Computed values

* CaTi4P6O24 [R-3], neutral Ti interstitial, 35-atom cell: DFT (r2SCAN) (remark: doubtful) total spin magnetic moment of the cell 0.377 μ_B, maximum spin magnetic moment on a single atom 1.526 μ_B
* Al1 As5 In6 P2 [P1, #1], neutral V_In center (site 6 of 6), supercell of 28 atoms: PBE+D3(BJ) (remark: doubtful) total spin magnetic moment of the cell 0.444 μ_B, maximum spin magnetic moment on a single atom 0.279 μ_B
* potassium iron selenide (KFeSe2) [C2/c, #15], neutral V_K center, supercell of 32 atoms: DFT (r2SCAN) (remark: doubtful) total spin magnetic moment of the cell 0.094 μ_B, maximum spin magnetic moment on a single atom 3.304 μ_B
* ordered Mg0.4Cd0.6Te [P1, #1], Cl_Te center (site 5 of 5), substitution level 1/15: DFT (LDA) (remark: doubtful) total spin magnetic moment of the cell 0.444 μ_B, maximum spin magnetic moment on a single atom 0.052 μ_B
* GaAl2N3 [Cmc21], neutral N-on-Al antisite (site 2 of 2), 24-atom cell: DFT (LDA) (remark: doubtful) total spin magnetic moment of the cell 0.165 μ_B, maximum spin magnetic moment on a single atom 0.074 μ_B
* ordered Ge0.7Si0.3 [Cm, #8], neutral V_Ge center (site 1 of 7), supercell of 30 atoms: DFT (PBE) total spin magnetic moment of the cell 0.084 μ_B, maximum spin magnetic moment on a single atom 0.017 μ_B
* CFTSe (Cu2FeSnSe4) [I-42m, #121], neutral C_i center, supercell of 32 atoms: DFT (PBEsol) (remark: doubtful) total spin magnetic moment of the cell 1.691 μ_B
* Ba1 P1 S3 [P21/c, #14], Ge_P center, with 25% germanium: DFT (r2SCAN) (remark: doubtful) total spin magnetic moment of the cell 1 μ_B
* wurtzite aluminum nitride [P63mc, #186], neutral V_Al center, supercell of 36 atoms: PBE+D3(BJ) total spin magnetic moment of the cell 3.001 μ_B, maximum spin magnetic moment on a single atom 0.417 μ_B
* GaAl5As6 [Pmm2], neutral As vacancy (site 2 of 4), 24-atom cell: HSE06+D3(BJ)-ATM (remark: doubtful) total spin magnetic moment of the cell 0.500 μ_B, maximum spin magnetic moment on a single atom 0.054 μ_B
* SnSiC2 [P3m1], neutral Sn vacancy (site 3 of 3), 36-atom cell: PBEsol+D3(BJ) (remark: doubtful: the moment doesn't fit the electron count, so bands are partly filled on this k-mesh) total spin magnetic moment of the cell 2.16 μ_B, maximum spin magnetic moment on a single atom 0.660 μ_B
* Ga-jadeite (NaGaSi2O6), Sb_Si center, with 25% antimony: PBEsol+D3 total spin magnetic moment of the cell 0.944 μ_B, maximum spin magnetic moment on a single atom 0.184 μ_B